Simulation summary

[DFT (r2SCAN)] Heusler FeCo2Ge in Fm-3m, -1% biaxial strain in the (001) plane: computed band-gap energy = 0.0 eV
[DFT (r2SCAN)] orthorhombic HfTa₂C in Cmmm, +3% uniaxial strain along [100]: computed band-gap energy = 0.0 eV
[DFT (PBEsol)] TaCoIr in P63/mmc: computed band-gap energy = 0.0 eV
[AM05] tetragonal Ge₂W in I4/mmm: computed band-gap energy = 0.0 eV
[PBEsol+DMFT] orthorhombic TaFePd₄ in Cmmm: computed band-gap energy = 0.0 eV
[MGGAC] Sn2PtSe6 in C2/m, +2% biaxial strain in the (001) plane, other dimensions held: computed band-gap energy = 1.1 eV
[hybrid DFT (HSE06)] rhombohedral HgIn₄As₄S in R3m: computed band-gap energy = 0.3 eV
[hybrid DFT (HSE06)] MnFeSi2 in Fm-3m: computed band-gap energy = 0.0 eV
[DFT (PBEsol)] monoclinic InBiTe₂ in C2/c: computed band-gap energy = 0.0 eV
[RS-DDH] tetragonal AlHf₂NbO₈ in I-4m2: computed band-gap energy = 4.6 eV
[rVV10] Mg2MnIBr5 in Cm, spins ferromagnetic: computed band-gap energy = 1.7 eV
[DFT (PBEsol)] tetragonal ErMoO₄ in I4₁/amd: computed band-gap energy = 0.0 eV
[r2SCAN+rVV10] trigonal ordered TiSe₁.₅Te₀.₅ in P3m1 (remark: doubtful: the gap is so narrow that the bands may be crossed or inverted): computed band-gap energy = 0.0 eV
[MS-PBEl] orthorhombic Y₂ScIrGa₃Sn₂ in Amm2: computed band-gap energy = 0.0 eV
[vdW-DF2] tetragonal Ti₃Mo₄ in I4/mmm: computed band-gap energy = 0.0 eV
[hybrid DFT (HSE06)] rhombohedral Ga₄Al₃P₆As in R3m, +1% biaxial strain in the (10-10) plane, other dimensions held: computed band-gap energy = 2.0 eV